Calculated properties

With r²SCAN, we obtain for a complex of hafnium replacing silicon and boron replacing silicon in β-silicon nitride (charge -1, C1 but nearly Cs symmetry, local vibrational mode: the highest of 3, in a phonon gap) a mode kinetic energy fraction on N at 1.58 Å from the defect B atom (higher value of 2 such neighbors) of 0.23, a proportion of the vibrational mode's kinetic energy localised on the boron of the defect of 0.22, a proportion of the vibrational mode's kinetic energy carried by an N neighbour 1.58 Å away from the B of the defect (lesser share of 2 such neighbours) of 0.18, a squared amplitude of the normalised mass-weighted eigenvector on one N atom at a distance of 1.78 Å from the defect B of 0.03 and a polar angle θ of the displacement relative to c (defect B) of 8 degrees. With r²SCAN, we obtain for a complex of the hydrogen interstitial and arsenic replacing silicon in 4H-silicon carbide (4H polytype, charge 0, Cs symmetry, local vibrational mode: the highest of 3) a proportion of the vibrational mode's kinetic energy localised on the hydrogen of the defect of 0.95 and a polar angle θ of the displacement relative to c (defect H) of 52 degrees. Calculations on a complex of the hydrogen interstitial and silicon replacing zirconium in monoclinic zirconia in P2_1/c (charge -1, C1 symmetry, local vibrational mode: the 2nd highest of 6, a bend or wag of H across its bond to Si) with r²SCAN yield a proportion of the vibrational mode's kinetic energy localised on the hydrogen of the defect of 0.50, a squared amplitude of the normalised mass-weighted eigenvector on one O atom at a distance of 1.63 Å from the defect Si of 0.26, a proportion of the vibrational mode's kinetic energy localised on the silicon of the defect of 0.10 and a squared amplitude of the normalised mass-weighted eigenvector on one O atom at a distance of 1.64 Å from the defect Si of 0.10. Calculations on a complex of the hydrogen interstitial and carbon replacing silicon in quartz (silica) in P3_221 (charge -1, C1 symmetry, local vibrational mode: the 2nd highest of 6, a bend or wag of H across its bond to C) with r²SCAN yield a proportion of the vibrational mode's kinetic energy localised on the hydrogen of the defect of 0.90, a proportion of the vibrational mode's kinetic energy localised on the carbon of the defect of 0.05, a squared amplitude of the normalised mass-weighted eigenvector on one O atom at a distance of 1.41 Å from the defect C of 0.03 and a polar angle θ of the displacement relative to c (defect H) of 49 degrees. With r²SCAN, we obtain for interstitial N next to interstitial N in monoclinic HfO2 in P21/c (charge 0, C1 symmetry, local vibrational mode: the only one, mainly a stretch of N-N) a proportion of the vibrational mode's kinetic energy carried by the other atom of the defect's N pair of 0.50 and a fraction of the mode's kinetic energy on one of the two N atoms of the defect of 0.50. With r²SCAN, we obtain for N on Ge's site next to Si on Ge's site in diamond-cubic Ge in Fd-3m (at the measured lattice, charge 0, Cs symmetry, local vibrational mode: the 2nd highest of 5) a proportion of the vibrational mode's kinetic energy localised on the nitrogen of the defect of 0.85, a proportion of the vibrational mode's kinetic energy localised on the silicon of the defect of 0.09, a kinetic energy fraction of the mode localized on a Ge neighbor at 2.00 Å from the defect N of 0.03, a kinetic energy fraction of the mode localized on a Ge neighbor at 2.01 Å from the defect N of 0.02 and an angle between ⟨110⟩ and the displacement of the defect N atom of 0 degrees. Calculations on N on Si's site next to a vacancy of Si in diamond cubic Si in Fd-3m (charge 0, Cs symmetry, local vibrational mode: the highest of 2) with r²SCAN yield a proportion of the vibrational mode's kinetic energy localised on the nitrogen of the defect of 0.79, a higher of the kinetic energy distribution (KED) fractions for the 2 silicon atoms 1.84 Å from the defect's nitrogen of 0.09, a squared amplitude of the normalised mass-weighted eigenvector on a Si atom 1.84 Å from the defect N, smaller of 2 such values of 0.09 and an angle between ⟨110⟩ and the displacement of the defect N atom of 0 degrees. With r²SCAN, we obtain for a silicon self-interstitial in zinc-blende Si0.5Ge0.5 (an ordered alloy, charge +2, Td symmetry, local vibrational mode: the highest of 2 found about its light atoms, mostly of atoms other than the defect's Si, 3-fold degenerate) (remark: further local modes may be missing) a maximum single-atom fractional contribution to the kinetic energy of the mode among the 4 silicon atoms 2.48 Å from the defect's silicon atom of 0.10, a fraction of the mode's kinetic energy on one Si atom 2.48 Å from the defect Si (2nd largest among 4 such atoms) of 0.09, a fraction of the mode's kinetic energy on one Si atom 2.48 Å from the defect Si (3rd largest among 4 such atoms) of 0.09, a 4th largest fractional contribution to the kinetic energy of the mode among the 4 silicon atoms 2.48 Å from the defect's silicon atom of 0.08 and a proportion of the vibrational mode's kinetic energy localised on the silicon of the defect of 0.08. With r²SCAN, we obtain for the fluorine interstitial in IGZO in P2/m (Ga and Zn ordered in rows, charge -1, Cs symmetry, local vibrational mode: the 2nd highest of 3, mostly of atoms other than the defect's F) a squared amplitude of the normalised mass-weighted eigenvector on one O atom at a distance of 2.36 Å from the defect F of 0.42, a squared amplitude of the normalised mass-weighted eigenvector on one O atom at a distance of 2.35 Å from the defect F of 0.36 and a proportion of the vibrational mode's kinetic energy localised on the fluorine of the defect of 0.07. With r²SCAN, we obtain for a complex of a nitrogen self-interstitial and germanium replacing gallium in gallium nitride (charge 0, Cs symmetry, local vibrational mode: the 4th highest of 5, in a phonon gap) a proportion of the vibrational mode's kinetic energy localised on the nitrogen of the defect of 0.32, a modal KE fraction (N neighbor, 1.43 Å from defect N) of 0.26, a fractional contribution to the mode kinetic energy from a Ge atom in the neighbourhood of the defect of 0.08, a fractional contribution to the mode kinetic energy from a Ga atom in the neighbourhood of the defect of 0.06, a higher of the kinetic energy distribution (KED) fractions for the 2 gallium atoms 1.85 Å from the defect's nitrogen of 0.05 and a squared amplitude of the normalised mass-weighted eigenvector on a Ga atom 1.85 Å from the defect N, smaller of 2 such values of 0.05. Calculations on the hydrogen interstitial in α-alumina (charge -1, S6 symmetry, local vibrational mode: the highest of 2, an asymmetric Al-H-Al stretch) with r²SCAN yield a proportion of the vibrational mode's kinetic energy localised on the hydrogen of the defect of 0.98 and a polar angle θ of the displacement relative to c (defect H) of 0 degrees. With r²SCAN, we obtain for N on O's site next to interstitial H in Si2N2O in Cmc21 (charge 0, Cs symmetry, local vibrational mode: the highest of 2, mainly a stretch of N-H) a proportion of the vibrational mode's kinetic energy localised on the hydrogen of the defect of 0.94 and a proportion of the vibrational mode's kinetic energy localised on the nitrogen of the defect of 0.07. Calculations on a complex of the hydrogen interstitial and the hydrogen interstitial in rutile titanium dioxide in P4_2/mnm (charge +2, C1 symmetry, local vibrational mode: the 3rd highest of 4, a bend or wag of H across its bond to O) with r²SCAN (remark: the perfect host has unstable modes in r2SCAN) yield a fraction of the mode's kinetic energy on one of the two H atoms of the defect of 0.93, a squared amplitude of the normalised mass-weighted eigenvector on one O atom at a distance of 0.98 Å from the defect H of 0.03 and an angle of the mode eigenvector to the crystallographic c axis at one of the defect's two hydrogen atoms of 89 degrees. Calculations on a complex of nitrogen replacing oxygen and nitrogen replacing oxygen in cuprous oxide in Pn-3m (charge -1, D2d symmetry, local vibrational mode: the 3rd highest of 3, shared by the defect's N and N, 2-fold degenerate) with r²SCAN yield a fraction of the mode's kinetic energy on one of the two N atoms of the defect of 0.39, a proportion of the vibrational mode's kinetic energy carried by the other atom of the defect's N pair of 0.36, a maximum kinetic energy distribution (KED) fraction among the 4 copper atoms 1.80 Å from the defect's nitrogen of 0.07, a kinetic energy fraction of the mode localized on the 2nd largest contributor of the 4 Cu neighbors at 1.80 Å from the defect N of 0.03, a mode KE fraction on one Cu at 1.80 Å from defect N (3rd highest of 4 values) of 0.03 and a 4th largest fractional contribution to the mode kinetic energy among the 4 Cu neighbours 1.80 Å away from the N of the defect of 0.02. Calculations on carbon replacing oxygen in ordered Hf0.5Zr0.5O2 in Pc (polar orthorhombic phase, Hf and Zr in alternate (001) planes, charge -2, at a 4-fold site of O, C1 symmetry, local vibrational mode: the only one) with r²SCAN yield a proportion of the vibrational mode's kinetic energy localised on the carbon of the defect of 0.80. Calculations on a complex of the hydrogen interstitial and niobium replacing molybdenum in molybdenite (molybdenum disulfide) in P6_3/mmc (2H polytype, at the measured lattice, charge 0, Cs symmetry, local vibrational mode: the 2nd highest of 3, a bend or wag of H across its bond to S) with r²SCAN (remark: the structure may be metastable in r2SCAN) yield a proportion of the vibrational mode's kinetic energy localised on the hydrogen of the defect of 0.77, a squared amplitude of the normalised mass-weighted eigenvector on one S atom at a distance of 1.36 Å from the defect H of 0.19 and a polar angle θ of the displacement relative to c (defect H) of 80 degrees.